Computed values

RuAl₃ in Cmcm, no. 63 | r2SCAN meta-GGA | electric field gradient V_zz at Ru: -6.38 ×10²¹ V/m² | EFG asymmetry parameter η at the Ru site: 0.61 | Ru quadrupolar coupling constant C_Q (absolute value): 70.9 MHz | highest ν_NQR(Ru): 20.0 MHz
strontium tantalum oxynitride in Pmc2₁, no. 26 | r2SCAN meta-GGA | bulk modulus −V(∂P/∂V): 161 GPa
RbNpO₂(CO₃) in Pmn2₁, no. 31 | r2SCAN+U | computed energy band gap: 2.63 eV
NiCuSb₂ in P3̄m1, no. 164 | r2SCAN meta-GGA | hyperbolic bandwidth: 0.00 eV | average imaginary part of the interband relative permittivity (800–2500 nm): 43